Calculated properties

Crystal & Space group & Method & Remark & Result \\
\hline
CsGeI$_3$(11$\bar{2}$0)/As$_2$Se$_3$(010) interface & - & r2SCAN+rVV10 & - & work per unit area to separate the interface into two free surfaces 0.185 J/m^2; shortest interatomic distance across the interface 3.54 Å; interface dipole potential step ΔV -0.0229 eV \\
Zr$_2$Se(010)/Cu(111) interface, fit 4 & - & r2SCAN+rVV10 & - & work per unit area to separate the interface into two free surfaces 2.74 J/m^2; shortest interatomic distance across the interface 2.46 Å; work function of Zr$_2$Se minus that of Cu -1.33 eV \\
Mo(110) on YF3(010) (β-YF3 structure) & - & r2SCAN+rVV10 & this method failed a lab check: a work of adhesion's change between two substrates & reversible work per unit area to separate the interface into two free surfaces 0.650 J/m^2; metal–substrate work of adhesion W$_a$ (not exceeding 2σ_metal) 0.650 J/m^2; contact angle θ 144 degrees \\
Mg$_2$PN$_3$(100)/BeO(0001)A interface & - & r2SCAN+rVV10 & - & work per unit area to separate the interface into two free surfaces 1.67 J/m^2; shortest interatomic distance across the interface 1.63 Å; interface dipole potential step ΔV -0.0665 eV \\
Ta$_2$Te$_3$ & C2/m & r2SCAN+rVV10 & - & bulk modulus B 43 GPa \\
MoSi$_2$(001)/La$_2$O$_2$Te(101) interface, fit 2 & - & r2SCAN+rVV10 & this method failed a lab check: work of separation & work per unit area to separate the interface into two free surfaces 0.728 J/m^2 \\
Ag(111) on a LiCl(110) substrate & - & r2SCAN+rVV10 with HSE06 band edges & - & n-type SBH 3.99 eV \\
HfS$_2$(0001)/La$_2$SiO$_5$(10$\bar{1}$) junction & - & r2SCAN+rVV10 with HSE06 band edges & - & valence band lineup (HfS$_2$ measured from La$_2$SiO$_5$) 0.0590 eV; conduction band lineup (HfS$_2$ measured from La$_2$SiO$_5$) -4.34 eV \\
CoAl(110) on a LaAlO$_3$(10$\bar{1}$0) substrate & - & r2SCAN+rVV10 & this method failed a lab check: a work of adhesion's change between two substrates & reversible work per unit area to separate the interface into two free surfaces 1.02 J/m^2; metal–substrate work of adhesion W$_a$ (not exceeding 2σ_metal) 1.02 J/m^2; contact angle θ 128 degrees \\
Ti$_3$B$_4$(001)/CoPt(100) interface & - & r2SCAN+rVV10 & - & work per unit area to separate the interface into two free surfaces 4.59 J/m^2; shortest interatomic distance across the interface 2.25 Å; work function of Ti$_3$B$_4$ minus that of CoPt -0.912 eV \\
Cmcm ZrSi2(021) on Pm-3m TmAu(110) & - & r2SCAN+rVV10 & - & work per unit area to separate the interface into two free surfaces 2.36 J/m^2; shortest interatomic distance across the interface 2.45 Å; work function of ZrSi$_2$ minus that of TmAu 1.28 eV \\
InGaSb$_2$(100) [zincblende (110)]/C-type Pr$_2$O$_3$(110) interface & - & r2SCAN+rVV10 & - & work per unit area to separate the interface into two free surfaces 0.569 J/m^2; shortest interatomic distance across the interface 2.13 Å; interface dipole potential step ΔV 1.62 eV \\